## GeN4SnZn2 (Pmn21, #31)
HSE06 with spin-orbit coupling where it matters, at 300 K results
electron density-of-states effective mass (HSE06): 0.17 m₀

## monoclinic Ge2In2O7
HSE06 with spin-orbit coupling where it matters, at 300 K results
electron density-of-states effective mass (HSE06): 0.28 m₀

## cristobalite-type BO4P
HSE06 with spin-orbit coupling where it matters, at 300 K results
electron density-of-states effective mass (HSE06): 0.56 m₀

## Al3GaN4 (Pm, #6)
HSE06 with spin-orbit coupling where it matters, at 300 K results
electron density-of-states effective mass (HSE06): 0.29 m₀

## Mg14HgFeSi8O32 (P-1), carriers: electrons
HSE06 with spin-orbit coupling where it matters, at 300 K results
remark: without spin-orbit coupling
electron density-of-states effective mass (HSE06): 0.59 m₀

## Ba3O7Ti2 (I4/mmm, #139)
HSE06 with spin-orbit coupling where it matters, at 300 K results
electron density-of-states effective mass (HSE06): 1.47 m₀

## Mo2O6Ta (P42/mnm, #136)
HSE06 with spin-orbit coupling where it matters, at 300 K results
remark: without spin-orbit coupling
electron density-of-states effective mass (HSE06): 0.98 m₀

## Ag2CdO4 (I41/amd)
HSE06 with spin-orbit coupling where it matters, at 300 K results
electron density-of-states effective mass (HSE06): 4.12 m₀

## Ba2O3Zn (C2/c, #15)
HSE06 with spin-orbit coupling where it matters, at 300 K results
electron density-of-states effective mass (HSE06): 0.37 m₀

## Ti2SnO6 (P-31m)
HSE06 with spin-orbit coupling where it matters, at 300 K results
electron density-of-states effective mass (HSE06): 1.30 m₀

## MgO5Sn2 (Cmcm, #63)
HSE06 with spin-orbit coupling where it matters, at 300 K results
electron density-of-states effective mass (HSE06): 0.30 m₀

## Ca2O4Sn (Fd-3m, #227)
HSE06 with spin-orbit coupling where it matters, at 300 K results
electron density-of-states effective mass (HSE06): 0.37 m₀